DFT results

CuBr2 (space group Pa-3)
functional: DFT-r2SCAN
remark: doubtful
net magnetic moment: 0.3 μB per atom